DFT results

Crystal; Case; Functional; Remark; Result
amorphous In-Ga-Zn-O (In:Ga:Zn = 3:1:2); O atom (neighbours Ga at 1.93 Å (which has 5 O), In at 2.13 Å (6 O), In at 2.16 Å (6 O), Zn at 2.31 Å (5 O)), quenched sample no. 1, free of defects, convolved with a 1 eV broadening function, energies calibrated on the observed peak of ZnO; r²SCAN with a full core hole; "not checked against measurements; a learned potential made the glass"; "oxygen K-edge photoabsorption cross section at peak 1 of 3 0.98 Mb; O K-edge absorption cross section at the 2nd of 3 peaks 0.87 Mb; photoabsorption cross-section σ at the 3rd of 3 O K-edge peaks 0.87 Mb"
a-InGaZnO4; "O atom (neighbours Ga at 1.85 Å (which has 4 O), Zn at 2.05 Å (4 O), Zn at 2.13 Å (5 O), In at 2.15 Å (5 O); 3.01 Å from the defect) at an O vacancy (charge 0; the missing O was bonded to 1 In, 1 Ga and 1 Zn; nearest metals Ga at 1.8 Å, In at 2.1 Å, Zn at 2.4 Å, Ga at 2.8 Å and Ga at 3.2 Å), 1 eV line broadening, absolute energy scale set by the measured peak of ZnO"; r²SCAN with half a core hole; "not checked against measurements; a learned potential made the glass; it may ionize in a larger cell"; "oxygen K-edge photoabsorption cross section at peak 1 of 4 1.23 Mb; O K-edge absorption cross section at the 2nd of 4 peaks 0.95 Mb; photoabsorption cross-section σ at the 3rd of 4 O K-edge peaks 0.74 Mb; O K-edge XAS intensity at the top of peak 4 of 4 (as a cross section) 0.60 Mb"
amorphous In-Zn-O with In:Zn = 1:3; O atom (neighbours Zn at 2.08 Å (which has 5 O), Zn at 2.09 Å (5 O), In at 2.10 Å (5 O), In at 2.12 Å (5 O)), quenched sample no. 2, free of defects, convolved with a 1 eV broadening function, energies calibrated on the observed peak of ZnO; LAK with a full core hole on r²SCAN geometries; "not checked against measurements; a learned potential made the glass"; "oxygen K-edge photoabsorption cross section at peak 1 of 3 0.67 Mb; O K-edge absorption cross section at the 2nd of 3 peaks 0.67 Mb; photoabsorption cross-section σ at the 3rd of 3 O K-edge peaks 0.91 Mb"
a-Ga2O3; O atom (neighbours Ga at 1.83 Å (which has 5 O), Ga at 1.83 Å (5 O), Ga at 1.95 Å (5 O)), quenched sample no. 1, free of defects, convolved with a 1 eV broadening function, energies calibrated on the observed peak of ZnO; r²SCAN with half a core hole; "not checked against measurements; a learned potential made the glass"; "oxygen K-edge photoabsorption cross section at peak 1 of 4 1.12 Mb; O K-edge absorption cross section at the 2nd of 4 peaks 1.02 Mb; photoabsorption cross-section σ at the 3rd of 4 O K-edge peaks 0.93 Mb; O K-edge XAS intensity at the top of peak 4 of 4 (as a cross section) 0.64 Mb"
amorphous In-Ga-O with In:Ga = 1:1; "O atom (neighbours Ga at 1.93 Å (which has 4 O), In at 2.08 Å (5 O), In at 2.22 Å (6 O), In at 2.32 Å (6 O); 2.05 Å from the defect) at an O vacancy (charge +2; the missing O was bonded to 4 In; nearest metals In at 2.1 Å, In at 2.2 Å, In at 2.5 Å, In at 2.7 Å and Ga at 3.7 Å), 1 eV line broadening, absolute energy scale set by the measured peak of ZnO"; r²SCAN with half a core hole; "not checked against measurements; a learned potential made the glass"; "oxygen K-edge photoabsorption cross section at peak 1 of 3 1.42 Mb; O K-edge absorption cross section at the 2nd of 3 peaks 1.00 Mb; photoabsorption cross-section σ at the 3rd of 3 O K-edge peaks 0.47 Mb"
amorphous In-Ga-Zn-O (In:Ga:Zn = 5:1:3); O atom (neighbours Zn at 1.98 Å (which has 4 O), In at 2.12 Å (5 O), In at 2.17 Å (5 O), In at 2.26 Å (6 O)), quenched sample no. 4, free of defects, convolved with a 1 eV broadening function, energies calibrated on the observed peak of ZnO; r²SCAN with half a core hole; "not checked against measurements; a learned potential made the glass"; "oxygen K-edge photoabsorption cross section at peak 1 of 2 1.15 Mb; O K-edge absorption cross section at the 2nd of 2 peaks 0.87 Mb"
amorphous In-Ga-Zn-O (In:Ga:Zn = 1:1:4); O atom (neighbours Zn at 1.96 Å (which has 4 O), In at 2.07 Å (5 O), In at 2.08 Å (5 O)), quenched sample no. 4, free of defects, convolved with a 1 eV broadening function, energies calibrated on the observed peak of ZnO; r²SCAN with a full core hole; "not checked against measurements; a learned potential made the glass"; "oxygen K-edge photoabsorption cross section at peak 1 of 4 0.76 Mb; O K-edge absorption cross section at the 2nd of 4 peaks 0.98 Mb; photoabsorption cross-section σ at the 3rd of 4 O K-edge peaks 0.51 Mb; O K-edge XAS intensity at the top of peak 4 of 4 (as a cross section) 0.39 Mb"
amorphous In-Ga-Zn oxide (In:Ga:Zn = 1:2:1); "O atom (neighbours Ga at 1.96 Å (which has 5 O), In at 2.07 Å (5 O), In at 2.12 Å (6 O); 3.97 Å from the defect) at an O vacancy (charge 0; the missing O was bonded to 2 Ga and 1 Zn; nearest metals Zn at 1.6 Å, Ga at 1.6 Å, Ga at 1.6 Å, Ga at 3.1 Å and Ga at 3.3 Å), 1 eV broadening, energy scale calibrated to ZnO's measured peak"; r²SCAN with a full core hole; "not checked against measurements; a learned potential made the glass"; "oxygen K-edge photoabsorption cross section at peak 1 of 5 0.96 Mb; O K-edge absorption cross section at the 2nd of 5 peaks 0.67 Mb; photoabsorption cross-section σ at the 3rd of 5 O K-edge peaks 0.62 Mb; O K-edge XAS intensity at the top of peak 4 of 5 (as a cross section) 0.71 Mb; O K-edge XAS intensity at the top of peak 5 of 5 (as a cross section) 0.36 Mb"
amorphous In-Ga-O with In:Ga = 3:1; O atom (neighbours In at 2.13 Å (which has 7 O), In at 2.14 Å (5 O), In at 2.16 Å (6 O), In at 2.32 Å (6 O)), quenched sample no. 1, free of defects, convolved with a 1 eV broadening function, energies calibrated on the observed peak of ZnO; r²SCAN with a full core hole; "not checked against measurements; a learned potential made the glass"; "oxygen K-edge photoabsorption cross section at peak 1 of 2 1.02 Mb; O K-edge absorption cross section at the 2nd of 2 peaks 0.99 Mb"
amorphous In-Ga-Zn-O (In:Ga:Zn = 5:1:6); O atom (neighbours Zn at 1.90 Å (which has 4 O), Zn at 1.91 Å (4 O), Zn at 1.98 Å (4 O)), quenched sample no. 3, free of defects, convolved with a 1 eV broadening function, energies calibrated on the observed peak of ZnO; r²SCAN with half a core hole; "not checked against measurements; a learned potential made the glass"; "oxygen K-edge photoabsorption cross section at peak 1 of 3 0.93 Mb; O K-edge absorption cross section at the 2nd of 3 peaks 1.32 Mb; photoabsorption cross-section σ at the 3rd of 3 O K-edge peaks 0.58 Mb"
amorphous In-Zn-O with In:Zn = 1:1; O atom (neighbours Zn at 2.07 Å (which has 5 O), Zn at 2.09 Å (4 O), In at 2.12 Å (6 O), In at 2.18 Å (6 O)), quenched sample no. 4, free of defects, convolved with a 1 eV broadening function, energies calibrated on the observed peak of ZnO; r²SCAN with a full core hole; "not checked against measurements; a learned potential made the glass"; "oxygen K-edge photoabsorption cross section at peak 1 of 4 0.99 Mb; O K-edge absorption cross section at the 2nd of 4 peaks 0.99 Mb; photoabsorption cross-section σ at the 3rd of 4 O K-edge peaks 0.61 Mb; O K-edge XAS intensity at the top of peak 4 of 4 (as a cross section) 0.53 Mb"